Σ37 (610)[001] symmetric tilt grain boundary in diamond-cubic Si
functional: DFT-r2SCAN
remark: not checked against measurements
interfacial energy of the grain boundary: 0.746 J m⁻²
interfacial excess volume per unit area: 0.26 angstrom

Σ19 (532)[-111] symmetric tilt grain boundary in fcc Rh
functional: DFT-PBEsol
remark: the same calculation in r2SCAN missed its lab check
interfacial energy of the grain boundary: 1.546 J m⁻²

the Σ17 (410)[001] symmetric tilt grain boundary in fcc Ir
functional: RPBE
remark: the same calculation in r2SCAN missed its lab check
interfacial energy of the grain boundary: 1.826 J m⁻²

fcc Au Σ13(320)[001] STGB
functional: RPBE
remark: the same calculation in r2SCAN missed its lab check
interfacial energy of the grain boundary: 0.313 J m⁻²

the Σ11 (110) twist grain boundary in bcc Mo
functional: RPBE
remark: the same calculation in r2SCAN missed its lab check
interfacial energy of the grain boundary: 0.985 J m⁻²

Σ31 (7-32)[11-2] symmetric tilt grain boundary in CsCl-type IrAl
functional: DFT-r2SCAN
remark: not checked against measurements
specific grain boundary energy: 1.571 J m⁻²
excess volume per unit interface area: 0.50 angstrom

the Σ77 (645)[11-2] symmetric tilt grain boundary in fcc Cu
functional: DFT-r2SCAN
remark: this method missed its lab check
specific grain boundary energy: 0.801 J m⁻²
excess volume per unit interface area: 0.23 angstrom

the Σ3 (110)/(114)[1-10] asymmetric tilt grain boundary in rock-salt MgO
functional: DFT-HSE06
remark: not checked against measurements
interfacial energy of the grain boundary: 2.029 J m⁻²

the Σ29 (730)[001] symmetric tilt grain boundary in fcc Al
functional: DFT-r2SCAN
remark: this method missed its lab check
specific grain boundary energy: 0.713 J m⁻²
excess volume per unit interface area: 0.48 angstrom

Σ51 (117)[1-10] symmetric tilt grain boundary in diamond-cubic C
functional: DFT-HSE06
remark: not checked against measurements; a lower structure may exist
interfacial energy of the grain boundary: 3.681 J m⁻²

the asymmetric 103° grain boundary (1 3 -3)/(2 0 -3) in C54 TiSi2, with a the shortest axis and c the longest
functional: RPBE
remark: not checked against measurements
specific grain boundary energy: 1.03 J m⁻²

Σ51 (551)[1-10] symmetric tilt grain boundary in CsCl-type RhAl
functional: DFT-r2SCAN
remark: not checked against measurements
specific grain boundary energy: 1.497 J m⁻²
excess volume per unit interface area: 0.38 angstrom